SiO2 (amorphous, surface OH: 4.1 nm⁻²), gain peak (mostly the antisymmetric C-H stretch of CH3 bonded to Si) in the infrared difference spectrum (after less before, reacting groups only, field normal to the surface, 20 cm-1 line width) of the step O-H* + SiMe3(OEt) → O-SiMe3* + EtOH, 1.5 nm² supercell
functional: r2SCAN+rVV10
remark: not checked against measurements; one small patch, and a learned potential made the glass; the product may have lower forms
IR intensity gained per cell (single-line equivalent at equal height): 9.1 km/mol

clean 2×1-reconstructed Si(001) surface, gain peak (mostly the symmetric C-H stretch of CH3 bonded to Si) in the infrared difference spectrum (after less before, reacting groups only, field normal to the surface, 20 cm-1 line width) of the step SiH3CH3(g) → SiH2CH3* + H* (at the two atoms of one dimer (bare Si and bare Si)), 2.4 nm² supercell
functional: r2SCAN+rVV10
remark: not checked against measurements; this method's intensities are noisy on Si and Ge, and weak ones by twofold or more; the product may have lower forms
IR intensity gained per cell (single-line equivalent at equal height): 2.0 km/mol

β-Si3N4(0001) covered with NH2 (6.0 nm⁻²) and NH (6.0 nm⁻²), gain peak (mostly the symmetric C-H stretch of CH3 bonded to Si) in the infrared difference spectrum (after less before, reacting groups only, field normal to the surface, 20 cm-1 line width) of the step N-H* + SiMe3Cl → N-SiMe3* + HCl, 1.5 nm² supercell
functional: r2SCAN+rVV10
remark: not checked against measurements; the product may have lower forms
IR intensity gained per cell (single-line equivalent at equal height): 3.7 km/mol

H-terminated Ge(100)-(2×1) (one H per dimer atom), gain peak (mostly the antisymmetric C-H stretch of CH3 bonded to N; the lower in wavenumber of 2 such) in the infrared difference spectrum (after less before, reacting groups only, field normal to the surface, 20 cm-1 line width) of the step Ge-H* + Hf(NMe2)4 → Ge-Hf(NMe2)3* + HNMe2, 1.3 nm² supercell
functional: r2SCAN+rVV10
remark: not checked against measurements; this method's intensities are noisy on Si and Ge, and weak ones by twofold or more; the product may have lower forms
IR intensity gained per cell (single-line equivalent at equal height): 100 km/mol

hydroxylated α-Al2O3(0001), with 15.3 bridging OH per nm², gain peak (mostly the O-H stretch of weakly hydrogen-bonded OH bonded to two Al) in the infrared difference spectrum (after less before, reacting groups only, field normal to the surface, 20 cm-1 line width) of the step O-H* + MoCl5 → O-MoCl4* + HCl, 1.4 nm² cell
functional: r2SCAN+rVV10
remark: not checked against measurements; the product may have lower forms
IR intensity gained per cell (single-line equivalent at equal height): 230 km/mol

hydroxylated (-111) surface of monoclinic HfO2 with 2.3 terminal OH/nm² and 2.3 bridging OH/nm², gain peak (mostly the antisymmetric C-H stretch of CH3 bonded to N) in the infrared difference spectrum (after less before, reacting groups only, field normal to the surface, 20 cm-1 line width) of the step O-H* + SiMe2(NMe2)2 → O-SiMe2(NMe2)* + HNMe2, 1.3 nm² supercell
functional: r2SCAN+rVV10
remark: not checked against measurements; the product may have lower forms
IR intensity gained per cell (single-line equivalent at equal height): 8.2 km/mol